Simulation summary

DFT-PBEsol gives the (11-20) surface of InAlSb2 in P3m1 (4.5 Å film) an ionization potential of 5.2 eV.
DFT-PBE gives a (010) slab of HfZrO4 (HZO) in Pmmn, #59 (d_slab = 5.3 Å) an ionization potential of 4.3 eV.
PBE+D3(BJ) predicts that a (10-10) slab of wurtzite cadmium sulphide in P63mc, #186 (d_slab = 14.3 Å) has an ionization potential of 5.9 eV. Measurements on CdS (P63mc) find an ionisation energy of 7.21 eV.
DFT-PBEsol gives the (11-20) surface of ZnSiP2 in R3m (7.5 Å film) an ionization potential of 5.3 eV.